Simulation summary

Crystal	Space group	Case	Theory	Remark	Result
ScMnN₂	#14	-	HSE	-	V/N 10.5 Å3/atom
AgInPo2	I-42d	-	r2SCAN+rVV10	-	V/N 36.6 Å3/atom
GaNaH₄	#141	-	r2SCANh	-	first-stage gravimetric H₂ release capacity 2.08 %
FeMnTiK₃As₄	#39	-	r2SCAN+rVV10	-	E_f -0.53 eV per atom
MoCrF₇	#2	-	r2SCAN+U+rVV10	the magnetic order is undecided	magnetic moment 0.06 Bohr magnetons per atom
Fe₃Nb₃C	#227	temperature: 300	r²SCAN	without scattering by electrons or spins; metallic, and in good metals electrons carry most of the heat; the lattice part leaves out scattering by electrons, so may be too high	r2SCAN-BTE phonon thermal conductivity at 300 K, maximised over all directions 16.70 W/m·K; isotropic average of the lattice thermal conductivity tensor at 300 K without isotopic disorder (phonon Boltzmann equation, r2SCAN meta-GGA) 17.17 W/m·K; r2SCAN-BTE κl ∥ a at 300 K 16.70 W/m·K; κph(300 K) parallel to b from the Peierls–Boltzmann equation at the r²SCAN level 16.70 W/m·K; lattice thermal conductivity along [001] at 300 K obtained by solving the BTE with r2SCAN force constants 16.70 W/m·K
Nb₂RuO₇	#20	-	r2SCAN+rVV10	-	V/N 11.4 Å3/atom
Zn₄As₂Se	#5	-	r2SCAN+rVV10	-	E_f -0.36 eV per atom
Sc₂SbTe₃	#99	-	r2SCAN+rVV10	-	V/N 27.6 Å3/atom
Cr₈Zn₂CuGdS₁₆	#160	-	r²SCAN	-	E_f -1.10 eV per atom
Sc₂Cd₂Ba₃As₂O₅	#139	-	r²SCAN	-	magnetic moment 0.00 Bohr magnetons per atom
VY₂O₅	#15	-	r2SCAN+U	-	computed VBM–CBM gap 1.17 eV
CoMnO3	R-3	-	the RPA on the spins' coupling (on r2SCAN+U's orbitals)	-	E_AFM − EFM (RPA) -84 meV per magnetic atom
HfFe11Co4Be32	F-43m	-	r²SCAN	-	density ρ 5.12 g cm⁻³; E_compound − E_competing phases 22 meV atom⁻¹; cohesive energy of the solid 4.35 eV per atom; total DOS at the Fermi energy 0.29 per eV per atom
VNbLaBaO₆(0001) surface	#148	-	r²SCAN	may be polar	surface formation energy 1.35 J/m²
Co₉Ta₂Ti(113) surface	#123	-	r²SCAN	-	electron work function 4.99 eV
ZrMnSi2	Immm	-	r²SCAN	-	E_f -0.65 eV per atom
Ni₂Zn₂O₅	#35	-	r2SCAN+U	-	V/N 9.9 Å3/atom
CrMnLiO₄	#152	-	r2SCAN+U	-	density ρ 4.29 g cm⁻³; E_compound − E_competing phases -34 meV atom⁻¹
Co4RhPt3	Pmm2	-	r²SCAN	-	density ρ 14.61 g cm⁻³; E_compound − E_competing phases 7 meV atom⁻¹; cohesive energy of the solid 5.28 eV per atom; total DOS at the Fermi energy 0.63 per eV per atom
In₂CuGeO₆	#12	-	r²SCAN	-	computed direct gap Eg^dir 1.04 eV
FeSb3O6	P63/mmc	-	r2SCAN+U+rVV10	-	density ρ 5.43 g cm⁻³; E_compound − E_competing phases 319 meV atom⁻¹
WFeBa₃N₅	#58	-	r²SCAN	-	magnetic moment 0.00 Bohr magnetons per atom
Sn₂Al₃Nb₁₅(0001) surface	#148	-	r²SCAN	-	surface formation energy 1.99 J/m²
Be6SiP2S	P-4m2	-	HSE	-	computed direct gap Eg^dir 0.83 eV
OsFeMn₂O₆	#146	-	r2SCAN+U	-	shear modulus 72 GPa; elastic modulus (E) 191 GPa
Cu₂ZnMnAs₂O₈	#12	-	HSE	-	magnetic moment 0.00 Bohr magnetons per atom
MoTiZn₂N₄	#7	-	r²SCAN	-	largest atomic magnetic moment 0.80 μ_B; magnetization 0.00 T; energy advantage of parallel spin alignment over the best alternative arrangement -10 meV per magnetic atom
NbZrO₄	#2	-	r²SCAN	-	magnetic moment 0.00 Bohr magnetons per atom
Sn2O	C222	-	r2SCAN+rVV10	-	density ρ 5.73 g cm⁻³; E_compound − E_competing phases 187 meV atom⁻¹; cohesive energy of the solid 4.05 eV per atom; total DOS at the Fermi energy 0.04 per eV per atom
Cu₅Pd₂Ni	#139	-	r²SCAN	-	bulk modulus B0 176 GPa
TiWC2	R-3m	-	r²SCAN	-	density ρ 10.42 g cm⁻³; E_compound − E_competing phases 110 meV atom⁻¹; cohesive energy of the solid 7.47 eV per atom; total DOS at the Fermi energy 0.29 per eV per atom